Q: What does rev-vdW-DF2 give for Si2H6 adsorbed on Si-terminated tetragonal WSi2(112) precovered with 16.9 F per nm² (1.24 nm² cell) (remark: the surface itself rearranges; the layer rearranges into a lower form than its reference; the layer has a lower arrangement that the search missed; may include a further rebuilding of the surface)?
A: The longest Si-H bond length in the adsorbate is 1.50 angstrom and the intra-adsorbate Si–Si bond length is 2.35 angstrom.